Formula  Space group  Method  Remark  Result
monoclinic KNaZn3O4  No. 8  r2SCAN  doubtful  hole mass (harmonic mean over directions) 1.271 m_e
trigonal KInO2  No. 164  MGGAC  doubtful  hole mass (harmonic mean over directions) 1.656 m_e
NaLiNb2S4  P-3m1  TASK  -  hole mass (harmonic mean over directions) 0.609 m_e
tetragonal LiSr2AgO4  No. 123  mBJ  doubtful  hole mass (harmonic mean over directions) 2.104 m_e
trigonal Ca2SnSe3  No. 164  r2SCAN  -  hole mass (harmonic mean over directions) 0.384 m_e
InAl2NP2  P3m1  rSCAN  -  hole mass (harmonic mean over directions) 0.304 m_e
tetragonal KAuS2  No. 127  TASK  -  hole mass (harmonic mean over directions) 2.116 m_e
orthorhombic CsKFeGeTe4  No. 23  HSE06  -  hole mass (harmonic mean over directions) 0.403 m_e; largest spin moment on one atom 3.684 μB; energy of mixing from K2FeGeTe4 and Cs2FeGeTe4 in the I-42m structure 7.826 meV/atom